Calculated properties

Formula, Symmetry, Case, Functional, Result
Ba₃CeRe₂N₈, "P-3m1, no. 164", -, r2SCAN, volume 18.0 A^3/atom
Y₂Ni₅Cu₅, "Pmmm, no. 47", -, r2SCAN, imaginary part of the interband dielectric function at 3 eV 10; imaginary part of the interband dielectric function at 5 eV 5.8
C₈H₁₀BaN₂O₇, "C2/c, no. 15", -, r2SCAN+rVV10, second-order elastic constant C11 48.6 GPa; second-order elastic constant C12 23.9 GPa; second-order elastic constant C13 30.0 GPa; second-order elastic constant C22 39.6 GPa; second-order elastic constant C23 26.4 GPa; second-order elastic constant C33 52.7 GPa
Mg₂BeCl₆, "C2/c, no. 15", -, r2SCAN+rVV10 shifted to the HSE06 gap, 589 nm refractive index for polarization 51° off the c-axis 1.65; refractive index for 589 nm light polarised parallel to the b-axis 1.66; refractive index at 589 nm in a direction 21° from the a axis 1.67
Zr₄Ru₃Cu, "Pmmm, no. 47", ruthenium-99 Mössbauer spectra, r2SCAN, average isomer shift relative to Ru metal 0.04 mm/s
Rb₃BiO₃, "P2₁3, no. 198", -, r2SCAN, energy separation ΔE to the next valence band 0.00 eV
Ni₃Zn₂Ga, "P4/mmm, no. 123", -, r2SCAN, ρ × λ (worst axis) 10.7 ×10⁻¹⁶ Ω m²
BaSnS2, Pmc21, -, r2SCAN+rVV10, ⟨q_Bader⟩(Ba) 1.45 e; ⟨q_Bader⟩(Sn) 0.91 e; ⟨q_Bader⟩(S) -1.18 e